Cu2ZnGeO4 [I-42d], (110) surface; r²SCAN (remark: may be polar); E<sub>surf</sub> 0.95 J/m^2